Simulation summary

formula, symmetry, system, theory, remark, result
beta-Si3N4, -, "silicon-site vacancy, spin state with total moment 2 μB for defect charge 0 and 1 μB for defect charge -1", DFT-HSE06, -, total mass-weighted distortion ΔQ (0/-1) 1.01 amu^½ Å; maximum ionic displacement between the 0 and -1 charge states 0.10 Å
monoclinic HfO2, -, "interstitial lithium, spin state with total moment 0 μB for defect charge +1 and 1 μB for defect charge 0", DFT-HSE06, one charge is never the lowest (negative U), total mass-weighted distortion ΔQ (+1/0) 2.29 amu^½ Å; maximum ionic displacement between the +1 and 0 charge states 0.19 Å
wurtzite AlN, "P6_3mc, No. 186", "beryllium–vacancy complex (Be_Al–V_Al), spin state with total moment 2 μB for defect charge +2 and 1 μB for defect charge +1", HISS, the same atoms are lower as another defect, total mass-weighted distortion ΔQ (+2/+1) 1.14 amu^½ Å; maximum ionic displacement between the +2 and +1 charge states 0.11 Å
c-Si, -, "carbon–copper complex (C_Si–Cu_i), net magnetization 1 μB (q = 0), 0 μB (q = -1), metastable geometry for q = 0", DFT-HSE06, one charge is never the lowest (negative U); the pair isn't bound at some charges, total mass-weighted distortion ΔQ (0/-1) 10.16 amu^½ Å; maximum ionic displacement between the 0 and -1 charge states 1.12 Å
4H-SiC, -, "titanium–vacancy complex (Ti_Si–V_C), hk configuration, C(h) and Si(k) sites, total magnetic moment 1 μ_B for q = +1 and 0 μ_B for q = 0", DFT-HSE06, the spin is unsure, total mass-weighted distortion ΔQ (+1/0) 1.30 amu^½ Å; maximum ionic displacement between the +1 and 0 charge states 0.11 Å
"near-interface V_O, SiO2 on Si-strained Si0.75Ge0.25(001)", -, "2.1 Å deep in the a-SiO2 layer measured from interface 2, bonded to 2 Si", DFT-HSE06, one site in one model; one charge is only metastable; this method missed its lab check; includes rebonding, mass-weighted distortion ΔQ (+2/0) 21.1 amu^½ Å
beta-Ga2O3, C2/m, "Te on O's site, on the O site with 3 Ga neighbours at a mean 1.91 Å, net spin 0 μB at charge +6 and 1 μB at charge +5, in a metastable form at charge +6", DFT-r2SCAN, it has rearranged away from the named sites; the same atoms are lower as another defect; one charge is never the lowest (negative U); an unsure charge correction, total mass-weighted distortion ΔQ (+6/+5) 3.69 amu^½ Å; maximum ionic displacement between the +6 and +5 charge states 0.43 Å
bixbyite In2O3, "Ia-3, No. 206", "aluminum substitutional on indium, In site with O coordination number 6 and average bond distance 2.19 Å, supercell moment 1 μB for charge +1, 0 μB for charge 0, metastable atomic arrangement for charge 0", DD-r²SCAN, -, total mass-weighted distortion ΔQ (+1/0) 2.97 amu^½ Å; maximum ionic displacement between the +1 and 0 charge states 0.29 Å
wurtzite GaN, "P6_3mc, No. 186", "boron substitutional on gallium, spin state with total moment 1 μB for defect charge +1 and 0 μB for defect charge 0", HISS, -, total mass-weighted distortion ΔQ (+1/0) 4.10 amu^½ Å; maximum ionic displacement between the +1 and 0 charge states 0.58 Å
alpha-Al2O3, R-3c, "vacancy of Al, net spin 2 μB at charge +1 and 3 μB at charge 0, in a metastable form at charge +1", HISS, may be a broken-symmetry spin state; the spin is unsure, total mass-weighted distortion ΔQ (+1/0) 1.65 amu^½ Å; maximum ionic displacement between the +1 and 0 charge states 0.19 Å
zinc blende SiGe, "F-43m, No. 216", "mercury substitutional on silicon, atomically ordered alloy, net magnetization 3 μB/cell (q = +1), 2 μB/cell (q = 0)", DFT-HSE06, the spin is unsure, total mass-weighted distortion ΔQ (+1/0) 1.68 amu^½ Å; maximum ionic displacement between the +1 and 0 charge states 0.07 Å
interstitial H near the interface of Al2O3 on As-terminated In0.5Ga0.5As(001), -, "5.0 Å into the amorphous Al2O3 from interface 1, the upper As-terminated (001) face of In0.5Ga0.5As against Al2O3, bonded to 1 O at charge +1, bonded to 2 Al at charge -1", DFT-HSE06, one site in one model; one charge is only metastable; its depth differs with its charge; this method missed its lab check; includes rebonding, mass-weighted distortion ΔQ (+1/-1) 11.9 amu^½ Å
α-quartz SiO2, -, "magnesium–hydrogen complex (Mg_Si–H_i), spin state with total moment 1 μB for defect charge +2 and 0 μB for defect charge +1", DFT-HSE06, it has rearranged away from the named sites; the same atoms are lower as another defect, total mass-weighted distortion ΔQ (+2/+1) 2.61 amu^½ Å; maximum ionic displacement between the +2 and +1 charge states 0.27 Å
zircon-type HfSiO4, -, "silicon-site vacancy, net magnetization 1 μB (q = -3), 0 μB (q = -4), metastable geometry for q = -4", DD-r²SCAN, one charge is never the lowest (negative U), total mass-weighted distortion ΔQ (-3/-4) 4.62 amu^½ Å; maximum ionic displacement between the -3 and -4 charge states 0.27 Å
monoclinic ZrO2, P21/c, "Re on Zr's site, net spin 2 μB at charge +1 and 3 μB at charge 0", HISS, -, total mass-weighted distortion ΔQ (+1/0) 4.17 amu^½ Å; maximum ionic displacement between the +1 and 0 charge states 0.44 Å
InGaZnO4, "P2/m, No. 10", "rhodium substitutional on gallium, ordered cation arrangement, net magnetization 2 μB (q = 0), 1 μB (q = -1)", DFT-HSE06, -, total mass-weighted distortion ΔQ (0/-1) 3.70 amu^½ Å; maximum ionic displacement between the 0 and -1 charge states 0.23 Å
wurtzite ZnO, "P6_3mc, No. 186", "silver substitutional on zinc, spin state with total moment 2 μB for defect charge +1 and 1 μB for defect charge 0", HISS, -, total mass-weighted distortion ΔQ (+1/0) 2.68 amu^½ Å; maximum ionic displacement between the +1 and 0 charge states 0.18 Å
•N≡Ga3 center near the interface of HfO2 on GaN(0001), -, "N-face GaN(000-1)/HfO2, interface no. 2, 1.3 Å on the GaN side", DFT-HSE06, one site in one model; the defect moves or rebonds away from this site; this method failed its lab check on Si and SiC; includes rebonding, mass-weighted distortion ΔQ (+1/-1) 12.2 amu^½ Å
O vacancy in the vicinity of the a-InGaZnO4/a-HfO2 interface, -, "layer: amorphous InGaZnO4, distance from interface 1: 0.7 Å, bonded atoms: 1 Hf + 1 In + 1 Zn", DFT-HSE06, one site in one model; the glass itself may hold the carrier; a nearby site is lower; a lower state of another sort isn't counted; a lower structure may be missing; this method missed its lab check; includes rebonding, mass-weighted distortion ΔQ (+2/0) 27.3 amu^½ Å
O vacancy near the interface of HfO2/SiO2 on the (001) surface of Si, -, "in amorphous HfO2, 1.1 Å from the first SiO2/HfO2 interface (interface 2), site coordinated by 3 Hf", DFT-HSE06, one site in one model; a metastable level; this method missed its lab check, mass-weighted distortion ΔQ (+1/0) 5.2 amu^½ Å
O vacancy in the vicinity of the a-InGa3Zn2O8/a-Al2O3 interface, -, "1.2 Å from interface 1 in a-Al2O3, coordinated by 2 Al and 1 Ga", DFT-HSE06, one site in one model; one charge is only metastable; a nearby site is lower; a lower state of another sort isn't counted; includes a wider rearrangement of the stack; not converged with the cell's size; a lower structure may be missing; this method missed its lab check; includes rebonding, mass-weighted distortion ΔQ (+2/0) 20.2 amu^½ Å
diamond-cubic Ge, Fd-3m, "vacancy of Ge, net spin 2 μB at charge -2 and 1 μB at charge -3", HISS, the spin is unsure, total mass-weighted distortion ΔQ (-2/-3) 2.75 amu^½ Å; maximum ionic displacement between the -2 and -3 charge states 0.13 Å
N vacancy near the interface of Si3N4 on the polar faces of Al0.25Ga0.75N, -, "1.8 Å from the N-face Al0.25Ga0.75N (000-1) interface (interface 2) into the amorphous Si3N4, bonded to 3 Si", DFT-HSE06, one site in one model; this method missed its lab check; includes rebonding, mass-weighted distortion ΔQ (+1/-1) 9.1 amu^½ Å
a Si vacancy near the interface of Si4O5N2 on Si(001), -, "1.8 Å into the Si from interface 2, at a site bonded to 4 Si", DFT-HSE06, one site in one model; one charge is only metastable; includes a wider rearrangement of the stack; this method missed its lab check; includes rebonding, mass-weighted distortion ΔQ (+2/0) 16.9 amu^½ Å
periclase (MgO), -, "phosphorus substitutional on oxygen, spin state with total moment 0 μB for defect charge +5 and 1 μB for defect charge +4", DD-r²SCAN, it has rearranged away from the named sites; one charge is never the lowest (negative U); an unsure charge correction, total mass-weighted distortion ΔQ (+5/+4) 6.66 amu^½ Å; maximum ionic displacement between the +5 and +4 charge states 0.71 Å
interstitial H near the interface of amorphous HfO2 on amorphous InGaZn4O7, -, "0.5 Å into the amorphous InGaZn4O7 from interface 2, bonded to 1 O at charge +1, bonded to 2 Zn at charge -1", DFT-HSE06, one site in one model; one charge is only metastable; the glass itself may hold the carrier; its depth differs with its charge; this method missed its lab check; includes rebonding, mass-weighted distortion ΔQ (+1/-1) 14.3 amu^½ Å
Si2N2O, "Cmc2_1, No. 36", "nitrogen-site vacancy, spin state with total moment 0 μB for defect charge -1 and 1 μB for defect charge -2", DFT-r2SCAN, -, total mass-weighted distortion ΔQ (-1/-2) 1.52 amu^½ Å; maximum ionic displacement between the -1 and -2 charge states 0.12 Å
"H_i near the SiO2/4H-SiC interface, polar (0001) and (000-1) faces", -, "0.3 Å into the amorphous SiO2 from interface 2, the C face, (000-1), of 4H-SiC against SiO2, bonded to 1 C + 1 Si at charge +1, bonded to 1 Si at charge -1", DFT-HSE06, one site in one model; this method missed its lab check; includes rebonding, mass-weighted distortion ΔQ (+1/0) 6.9 amu^½ Å
interstitial H near the interface in model 2 of a-SiO2 on a-InGaZnO4, -, "0.2 Å from interface 1 in a-InGaZnO4, bonded to 1 O for q = +1 and to 1 In + 1 Zn for q = -1", DFT-HSE06, one site in one model; one charge is only metastable; the glass itself may hold the carrier; includes a wider rearrangement of the stack; this method missed its lab check; includes rebonding, mass-weighted distortion ΔQ (+1/-1) 37.4 amu^½ Å
interstitial O near the a-Al2O3/a-InGaZnO4 interface, -, "0.8 Å into the amorphous InGaZnO4 from interface 1, bonded to 1 O at charge +2, bonded to 1 Al + 1 Ga + 1 Zn at charge -2", DFT-HSE06, one site in one model; includes a wider rearrangement of the stack; the defect moves or rebonds away from this site; not converged with the cell's size; this method missed its lab check; includes rebonding, mass-weighted distortion ΔQ (+1/-2) 36.1 amu^½ Å